DFT results

r2SCAN meta-GGA predicts that Y6Ir2In [Immm] has a volume-normalized absorption cross section of a small nanosphere in water (400–700 nm) of 18 μm²/μm³ and a volume-normalized absorption cross section of a small nanosphere in water (700–1350 nm) of 5.3 μm²/μm³.

r2SCAN meta-GGA predicts that Sc2Co3Si5 [C2/c] has a mean Bader charge on scandium atoms of 1.59 e, a mean Bader charge on cobalt atoms of -0.96 e and a mean Bader charge on silicon atoms of -0.06 e.

r2SCAN+U+rVV10 predicts that CsWOBr4 [C2] has a per-atom electron population of the occupied Cs(5p) states of 6.0, an occupied Cs 5p band center relative to the valence band maximum of -7.29 eV, a per-atom electron population of the occupied W(5d) states of 3.7, an occupied W 5d band center relative to the valence band maximum of -3.88 eV, a per-atom electron population of the occupied O(2p) states of 4.7 and an occupied O 2p band center relative to the valence band maximum of -4.76 eV.

r2SCAN+rVV10 predicts that CsCrP2O2Se4S [C2] has a conduction-band effective mass of 0.82 m_e.

HSE06 hybrid DFT gives nickel arsenic sulfide [Pmn21] a magnitude of the largest Ni magnetic moment within atomic spheres of 1.05 Bohr magnetons.

r2SCAN meta-GGA predicts that Cu2MnSnTe2S2 [C2] has an absolute local spin moment on Mn including SOC of 4.15 Bohr magnetons.

r2SCAN meta-GGA gives Sr2Pd12Cu5 [R-3m] a free-carrier plasma energy without interband screening of 2.90 eV, a lowest of the three principal unscreened plasma energies of 2.83 eV, a lowest-energy plasmon of 7.51 eV, a quasi-static Q_LSPR (−ε_1/ε_2) at 633 nm of 0.23, a solar absorptance α_s (opaque) of 40 % and a T_lum (film thickness 10 nm) of 30 %.

r2SCAN meta-GGA predicts that NiPdSe [Pnma] has a real permittivity ε′ at 633 nm of -5.1 and an imaginary part of the relative permittivity at 633 nm of 15.